Calculated properties

crystal & space group & system & theory & remark & result \\
\hline
MgAg2ZrSe4 & I-4 & +3.6% biaxial strain in the (001) plane & CHGNet 0.3.0+D3(BJ) (machine-learned potential) & - & energy relative to the unstrained cell 1.660 meV/atom; mean in-plane stress, positive in tension 0.212 GPa \\
Rb$_2$SiSb$_2$ & Ibam & +1% biaxial strain in the (010) plane & SOGGA & - & calculated smallest direct gap 0.719 eV \\
LaMg$_2$Lu & Fm$\bar{3}$m & - & SOGGA & - & volume 27 Å³ per atom \\
Ni$_2$ZnLu$_2$ & Immm & - & r2SCAN & - & energy of formation -0.5 eV per atom \\
Hg$_6$Pb$_2$Se$_4$Te$_3$S & Fmm2 & - & HSE06 & - & volume 34 Å³ per atom \\
HgSnPb$_2$Se$_4$ & P2/m & - & MS2 & doubtful: it includes the strain energy of another functional's geometry & energy of formation -0.4 eV per atom \\
MgK$_2$Br$_2$Cl$_2$ & I4/mmm & - & LDA & - & calculated band gap 4.5 eV \\
PdTiGe & Pnma & -1.5% biaxial strain in the (100) plane & TPSS & - & density of states within about 0.4 eV of the Fermi level 0.443 states/eV per atom \\